Within r2SCAN, Mg3ZrFe8 in R3m is found to have an average Bader charge of Mg of 1.55 e, an average Bader charge of Zr of 1.29 e and an average Bader charge of Fe of -0.74 e.
CuScSn2 in Cmcm was studied in r2SCAN, where its average Bader charge of Sc equals 1.49 e, its average Bader charge of Cu equals -0.48 e and its average Bader charge of Sn equals -0.51 e.
Sc2WIr5B2 in P4/mbm was studied in r2SCAN, where its average Bader charge of Sc equals 1.71 e, its average Bader charge of W equals 1.09 e, its average Bader charge of Ir equals -0.89 e and its average Bader charge of B equals -0.04 e.
As2BaPd2 in P4/nmm was studied in r2SCAN, where its average Bader charge of Ba equals 1.30 e, its average Bader charge of Pd equals -0.31 e and its average Bader charge of As equals -0.34 e.
BaGaGeRh2 in I4mm was studied in r2SCAN, where its average Bader charge of Ba equals 1.29 e, its average Bader charge of Rh equals -0.65 e, its average Bader charge of Ga equals 0.09 e and its average Bader charge of Ge equals -0.09 e.
Within r2SCAN, Bi2MgO5 in Pbca is found to have an average Bader charge of Bi of 2.27 e, an average Bader charge of Mg of 1.76 e and an average Bader charge of O of -1.26 e.
BiPd5Si in P4/mmm was studied in r2SCAN, where its average Bader charge of Pd equals -0.31 e, its average Bader charge of Si equals 0.97 e and its average Bader charge of Bi equals 0.59 e.
HfMnIn5 in P4/mmm was studied in r2SCAN, where its average Bader charge of Hf equals 1.18 e, its average Bader charge of Mn equals 0.28 e and its average Bader charge of In equals -0.29 e.